Relaxed structures from a DFT study of Ga on Hf's site near the interface of amorphous HfO2 on amorphous InGa3Zn2O8

They can include metastable forms and reference structures, such as a clean host or a free molecule. Learned potentials proposed many of the starting structures, and made any amorphous part.

A periodic cell (Ga61Hf79In20O320Zn40, charge -1), relaxed in HSE06:
520
Lattice="11 11 0 -11 11 0 0 0 25.96" pbc="T T T"
O -4.769 8.425 0.018
O 6.081 8.459 0.048
Ga 0.852 4.849 0.143
Ga 0.847 15.862 0.153
O 0.663 1.365 0.401
O 0.643 12.341 0.389
Ga 1.824 9.318 0.537
Ga -9.22 9.382 0.568
O 4.266 11.005 0.645
O -6.718 10.994 0.67
O 4.489 16.753 0.728
O 4.546 5.488 0.78
O 3.461 8.42 0.814
O -0.727 5.846 0.923
O 0.437 8.12 0.879
O -7.593 8.462 0.908
O -0.731 16.861 0.92
O 0.418 19.153 0.873
Zn -6.234 12.904 0.981
Zn 4.773 12.889 0.977
In -1.23 2.441 1.118
In -1.227 13.437 1.116
O 7.716 9.921 1.256
O -3.273 9.977 1.274
O 1.823 5.49 1.626
O 1.807 16.523 1.642
O -3.832 5.841 1.693
Zn 7.022 7.921 1.723
Zn -3.695 11.848 1.681
Zn 7.309 11.817 1.679
O -3.818 16.829 1.712
Zn -3.948 7.966 1.764
In -1.201 9.777 1.816
In 9.772 9.772 1.821
O 1.095 10.355 1.944
Ga 4.534 9.705 1.989
O -9.95 10.394 1.966
Ga -6.514 9.772 2.092
Ga 1.425 12.268 2.131
O 6.195 13.638 2.14
Zn -5.281 15.506 2.094
Zn 5.679 15.583 2.059
In 3.543 6.715 2.25
Ga -9.582 12.299 2.154
O -7.834 13.036 2.2
O 3.16 13.028 2.177
O -4.756 13.569 2.164
Ga 0.555 6.765 2.259
O -2.036 7.762 2.338
Ga 0.489 17.778 2.252
O 0.592 3.023 2.41
O 0.604 14.009 2.397
In 3.444 17.763 2.444
O -2.026 18.763 2.361
O -2.079 3.746 2.55
Ga -2.104 5.639 2.512
O -1.623 11.837 2.462
O 9.341 11.837 2.465
Ga -2.118 16.621 2.538
O -2.069 14.725 2.571
Zn 2.634 3.858 2.713
Zn 2.601 14.837 2.693
O 5.214 8.027 2.838
O -5.802 8.067 2.856
O 5.814 11.031 2.929
O -5.229 11.022 2.981
O 1.819 7.819 3.081
O 1.709 18.848 3.133
O 4.229 4.917 3.403
O 3.419 10.134 3.428
O 4.203 15.914 3.363
O -0.395 5.814 3.531
O -7.662 10.161 3.485
O -0.407 16.783 3.53
Zn -3.414 13.85 3.636
Zn 7.533 13.907 3.576
Ga 1.613 9.615 3.687
Ga -9.495 9.652 3.73
Zn -6.936 12.003 3.707
Zn 4.081 11.982 3.662
Ga 0.15 4.078 3.888
Ga 0.136 15.055 3.874
O -0.739 9.608 3.958
O -0.727 20.625 3.974
O 1.194 11.721 4.074
O -9.837 11.75 4.098
O -2.801 6.03 4.299
O -2.795 17.025 4.321
Ga 6.726 10.623 4.449
In -1.975 7.947 4.486
Ga -4.254 10.632 4.461
In -0.898 11.746 4.486
In 10.075 11.778 4.494
In -2.011 18.964 4.497
O 1.881 4.282 4.575
O 1.875 15.264 4.566
Ga 5.366 7.83 4.695
Ga -5.58 7.863 4.706
O -3.928 8.865 4.687
O 7.034 8.858 4.697
O 3.481 6.916 4.932
O -2.967 11.94 4.933
O 8.022 11.916 4.948
O 3.459 17.893 4.887
O -0.759 2.961 5.034
O -0.747 13.93 5.03
O -4.378 14.546 5.104
O 6.62 14.554 5.093
Ga 3.447 5.077 5.155
O 3.701 12.938 5.243
Ga 3.438 16.047 5.152
O -7.308 12.935 5.291
O 1.609 9.274 5.547
Ga -3.781 5.186 5.551
Ga -3.788 16.182 5.561
O 1.595 20.287 5.584
O -5.107 6.426 5.711
O 5.9 6.428 5.726
O -5.125 11.222 5.971
O 5.85 11.229 5.956
In -9.099 12.246 6.021
In 1.916 12.256 5.994
Zn 5.069 13.893 6.145
Ga 2.748 19.02 6.129
Ga 2.755 8.027 6.16
Zn -5.937 13.911 6.164
O -6.439 8.684 6.337
O -1.28 7.892 6.447
O 4.561 8.691 6.367
O -1.294 18.895 6.449
O -0.202 11.307 6.55
O -0.209 0.317 6.563
Zn 0.01 9.311 6.653
Ga 7.426 12.08 6.747
Zn -0.008 20.314 6.679
Ga -0.554 3.395 6.799
O 4.06 4.523 6.835
Ga -3.553 12.096 6.752
Ga -0.553 14.379 6.793
O 4.065 15.513 6.822
Ga -6.264 10.373 7.101
Ga 4.731 10.379 7.106
O 1.044 2.627 7.323
O -0.459 5.139 7.295
O -3.056 5.183 7.272
O 1.052 13.62 7.311
O -0.462 16.124 7.287
O -3.058 16.177 7.284
Zn -5.345 7.228 7.407
Zn 5.653 7.244 7.41
O -7.978 10.993 7.386
O 3.013 11 7.376
O -1.912 2.33 7.575
Ga -1.876 6.605 7.614
O -4.683 13.309 7.572
O -1.913 13.312 7.571
O 6.315 13.309 7.564
Ga -1.881 17.601 7.612
O 2.022 7.442 7.734
O 2.043 18.412 7.71
O -2.706 10.753 7.784
O 8.29 10.761 7.792
O -3.605 7.64 8.229
O 7.395 7.642 8.238
Ga -1.092 11.625 8.189
Ga 9.895 11.653 8.19
Zn 0.921 5.89 8.288
Zn 0.922 16.88 8.271
O -5.235 10.382 8.606
O 5.768 10.4 8.607
In -3.315 3.598 8.67
O 0.398 9.804 8.656
In -3.313 14.595 8.677
O 0.413 20.787 8.661
Ga 4.213 4.667 8.76
Ga -3.561 9.408 8.848
Ga 4.212 15.662 8.755
O -6.459 6.648 8.883
O 4.539 6.655 8.89
Ga 7.439 9.411 8.852
Ga -8.803 10.332 8.899
Ga 2.191 10.336 8.891
Zn 1.778 2.655 9.025
Zn 1.776 13.648 9.018
O -0.807 6.89 9.213
Zn -5.531 12.532 9.18
Zn 5.471 12.534 9.181
O -7.231 13.878 9.162
O 3.769 13.874 9.155
O -0.805 17.882 9.206
Ga 2.845 18.38 9.445
Ga 2.847 7.389 9.457
O 2.365 5.464 9.606
O -7.554 9.167 9.59
O 3.446 9.179 9.587
O -4.987 15.633 9.559
O 6.012 15.633 9.55
O 2.367 16.457 9.596
Ga -0.28 8.684 10.007
O -9.048 11.773 9.97
O 1.95 11.773 9.969
O -1.102 11.982 10.022
O 9.899 11.983 10.025
Ga -0.277 19.678 10.008
O -2.057 9.312 10.121
O 8.948 9.31 10.123
O -3.828 13.054 10.097
O 7.174 13.058 10.093
In -4.681 6.636 10.184
In 6.321 6.639 10.182
O -2.136 4.156 10.442
O -2.136 15.152 10.447
O -4.578 8.827 10.479
O 6.422 8.834 10.478
O 1.332 7.827 10.608
O 1.331 18.815 10.604
Ga -1.448 5.862 10.681
Ga -6.139 9.88 10.67
Ga 4.861 9.888 10.67
Ga -1.448 16.86 10.676
O 1.123 3.147 10.765
O -6.179 11.7 10.768
O 4.825 11.707 10.776
O 1.122 14.145 10.758
Ga -2.691 11.938 11.011
Ga 8.308 11.942 11.011
Zn -10.522 11.444 11.126
Zn 0.476 11.442 11.126
O -2.859 6.851 11.168
In -7.688 12.995 11.207
In 3.309 12.996 11.206
O -2.857 17.851 11.166
Ga 1.842 4.805 11.409
Ga 1.84 15.804 11.4
Zn -3.755 14.478 11.568
Zn 7.251 14.481 11.564
O 3.53 4.015 11.71
O -0.029 5.322 11.7
Ga -3.05 8.805 11.673
Ga 7.952 8.807 11.671
O 3.528 15.015 11.704
O -0.029 16.321 11.694
O -5.908 6.664 11.867
O 5.097 6.662 11.87
O 0.086 9.598 11.853
O 0.095 20.597 11.851
In -0.711 3.148 12.047
In -0.714 14.147 12.042
O -3.303 10.686 12.204
O 7.696 10.689 12.202
O -6.473 9.372 12.386
O 4.524 9.37 12.383
Ga 4.731 5.051 12.536
Ga 1.131 8.033 12.497
O -2.629 13.1 12.5
O 8.374 13.103 12.499
Ga 4.726 16.052 12.533
Ga 1.135 19.031 12.493
O 0.001 1.29 12.815
O 2.106 6.318 12.828
O -0.007 12.289 12.813
O 2.108 17.315 12.824
O 2.818 11.949 12.925
O -8.174 11.953 12.93
O -4.775 15.104 12.988
O 6.227 15.112 12.978
Zn -5.303 8.054 13.186
Zn 5.697 8.055 13.185
O 1.275 3.716 13.349
O 1.271 14.712 13.343
O -0.405 7.404 13.418
O -3.397 8.241 13.362
O 7.603 8.245 13.359
O -0.404 18.403 13.412
Zn -0.609 10.418 13.466
Zn 10.401 10.419 13.465
Zn -7.543 10.221 13.627
Zn 3.455 10.22 13.622
O -1.289 4.2 13.824
O -1.292 15.199 13.82
Hf 0.257 5.519 13.884
Hf 0.255 16.517 13.876
Hf 1.571 1.936 14.112
O 2.111 8.614 14.055
Hf -3.58 11.799 14.09
Hf 7.422 11.796 14.09
Hf 1.564 12.932 14.107
O 2.11 19.614 14.054
O 4.305 5.242 14.382
O 4.307 16.242 14.38
Zn -2.077 7.463 14.533
Zn -2.077 18.467 14.527
Hf 3.182 6.924 14.714
O -2.067 10.683 14.726
O 8.939 10.683 14.721
O -5.265 13.02 14.727
O 5.736 13.023 14.716
Hf 3.182 17.925 14.712
O -6.074 7.933 14.967
O 4.927 7.933 14.967
O -10.451 10.803 15.06
O 0.543 10.8 15.059
Hf -5.262 15.011 15.062
Hf 5.749 15.015 15.051
O -4.866 10.611 15.27
O 6.134 10.611 15.269
O -2.524 13.129 15.338
O 8.476 13.128 15.337
O 1.666 5.682 15.378
O 1.664 16.681 15.37
O -7.696 10.574 15.527
O 3.308 10.574 15.521
O -7.965 13.434 15.508
O 3.028 13.433 15.5
O -3.66 5.046 15.606
O -0.913 5.939 15.629
O -3.669 16.041 15.609
O -0.919 16.94 15.621
O 0.402 2.203 15.762
Hf -1.851 4.079 15.826
O 0.399 13.2 15.759
Hf -1.859 15.08 15.821
Hf -1.053 11.847 16.108
Hf 9.95 11.848 16.104
Hf -6.39 11.973 16.124
Hf 4.603 11.982 16.11
O -3.034 7.889 16.16
Hf -9.421 9.457 16.162
Hf 1.578 9.455 16.157
O -3.038 18.893 16.153
Hf 6.164 8.849 16.431
Hf -4.83 8.851 16.431
O 2.718 7.68 16.605
O 2.714 18.681 16.601
O 0.005 8.105 16.721
O 0.001 19.105 16.713
O 5.413 14.947 17.036
O -0.036 4.116 17.076
Hf 0.69 6.196 17.101
O -5.588 14.947 17.051
O -0.042 15.116 17.069
Hf 0.677 17.196 17.085
Hf 1.833 2.988 17.163
Hf 1.827 13.986 17.155
O -0.9 10.38 17.497
O 10.11 10.378 17.491
O -5.506 7.178 17.558
O 5.491 7.167 17.561
O -5.044 12.204 17.614
O 5.944 12.202 17.606
O -2.548 4.269 17.735
O -2.55 15.272 17.736
Hf -1.867 19.487 17.745
Hf -4.142 5.61 17.819
Hf -1.863 8.486 17.754
Hf -4.152 16.599 17.831
O -1.462 1.834 17.877
O -6.062 9.705 17.903
O -3.515 9.678 17.907
O 4.94 9.689 17.917
O 7.487 9.685 17.896
O -8.845 10.091 17.899
O 2.143 10.11 17.883
O -1.466 12.838 17.878
O -7.497 12.872 17.891
O 3.497 12.875 17.884
O 2.175 4.825 18.025
O 2.174 15.827 18.011
Hf -7.311 8.075 18.44
Hf 3.69 8.051 18.45
O 1.061 1.768 18.56
O 1.052 12.771 18.555
O -2.753 6.836 18.693
O -2.759 17.84 18.69
Hf -5.724 13.822 18.821
Hf 5.273 13.83 18.805
Hf -0.933 3.646 18.922
O -0.239 5.755 18.934
Hf -0.937 14.651 18.919
O -0.245 16.766 18.921
O 1.663 7.502 18.992
O 1.664 18.516 18.996
Hf -4.585 10.935 19.218
Hf 6.408 10.934 19.203
Hf -0.916 11.422 19.246
Hf 10.081 11.415 19.242
Hf -8.309 11.494 19.324
Hf 2.677 11.492 19.315
O 6.1 15.74 19.435
O -4.889 15.724 19.454
O -0.864 19.435 19.546
O -0.862 8.425 19.553
O 3.824 6.412 19.677
O 3.835 17.432 19.659
O -4.079 13.082 19.804
O 6.912 13.089 19.795
Hf 1.777 16.624 19.922
Hf 1.781 5.621 19.953
O -6.361 11.925 19.972
O 4.628 11.931 19.972
O -7.723 9.417 20.09
O 3.258 9.409 20.077
O -2.626 10.801 20.11
O 8.365 10.805 20.096
O -10.218 10.788 20.183
O 0.78 10.781 20.174
O 0.749 3.884 20.331
O -2.121 4.52 20.303
O 0.74 14.895 20.323
O -2.119 15.529 20.31
O -1.108 2.067 20.44
O -1.113 13.076 20.445
O 4.196 14.441 20.437
Hf -1.529 6.506 20.469
Hf 0.968 8.765 20.523
O -6.803 14.434 20.459
Hf -1.547 17.514 20.466
Hf 0.963 19.773 20.515
O -4.853 9.749 20.916
O 6.141 9.761 20.904
O -8.612 12.587 21.136
O 2.37 12.6 21.122
Hf 4.726 5.315 21.229
Hf 4.725 16.329 21.187
O 0.419 6.795 21.288
O -2.938 7.692 21.332
Hf -3.432 14.284 21.281
Hf 7.564 14.282 21.276
O 0.403 17.796 21.274
O -2.947 18.697 21.327
Hf 0.578 2.253 21.52
Hf 0.57 13.276 21.527
O 2.652 16.608 21.745
O 2.658 5.612 21.789
Hf -2.892 9.636 21.801
Hf 8.089 9.642 21.79
Hf -6.617 9.067 21.87
Hf 4.387 9.062 21.862
O -0.718 9.464 21.939
O -0.743 20.473 21.926
O -4.38 4.93 21.987
O -5.723 7.191 22.002
O 5.283 7.193 21.966
Hf 4.205 13.011 22.009
O -4.373 15.925 22.01
O 2.285 8.458 22.142
Hf -6.793 13.041 22.051
O 2.28 19.448 22.136
O -1.884 5.745 22.521
O -6.735 10.976 22.539
O 4.242 10.985 22.518
O -4.778 13.16 22.513
O 6.214 13.166 22.509
O -1.883 16.766 22.545
O -2.305 2.792 22.889
O -2.306 13.809 22.902
O -6.75 14.995 22.938
O 4.222 14.98 22.899
Hf -3.786 6.702 22.958
Hf -3.808 17.713 22.973
O 0.487 3.446 23.106
Hf 1.681 6.807 23.129
O 0.49 14.46 23.119
Hf 1.622 17.785 23.075
O 0.419 0.931 23.239
O 0.428 11.936 23.232
O -3.887 8.75 23.443
O 7.085 8.75 23.42
O -2.324 10.735 23.486
O 8.638 10.744 23.478
Hf -0.325 10.147 23.746
Hf -0.369 21.155 23.735
Hf -1.312 4.328 23.805
Hf -1.333 15.338 23.823
O 0.355 8.215 23.997
O -6.755 8.926 24.014
O 4.291 8.953 23.958
O -7.839 12.694 24.014
O 3.165 12.71 24.019
O 0.343 19.225 23.98
Hf 7.106 13.222 24.41
Hf -3.926 13.264 24.427
O 3.079 17.363 24.41
O 0.292 5.795 24.482
O -5.235 5.986 24.466
O 5.728 6.103 24.463
O 3.119 6.489 24.522
O 0.279 16.8 24.487
Hf 3.924 10.842 24.56
Hf -7.07 10.861 24.571
Hf 1.283 2.178 24.668
O -4.904 11.333 24.721
O 6.098 11.329 24.716
Hf 1.276 13.173 24.669
O -2.604 6.772 24.768
Hf 4.131 15.492 24.779
O -2.633 17.831 24.797
O -2.988 4.012 24.939
Hf 4.155 4.609 24.856
O -3.026 15.066 24.943
O -9.069 10.317 24.978
O 1.915 10.297 24.955
Hf -3.509 9.935 25.117
Hf 7.432 9.872 25.117
Ga 4.628 7.588 25.175
O 2.312 3.856 25.399
Hf -0.823 7.357 25.391
Hf -6.401 7.466 25.362
O -5.598 14.021 25.398
O 5.422 14.028 25.396
Hf -0.832 18.373 25.382
O -0.344 3.493 25.509
O -1.394 9.431 25.488
O -0.346 14.5 25.518
O 2.314 14.831 25.456
O -1.419 20.437 25.468
Zn -3.777 5.526 25.785
Zn -3.865 16.594 25.786
O -2.776 12.417 25.897
O 8.216 12.417 25.929
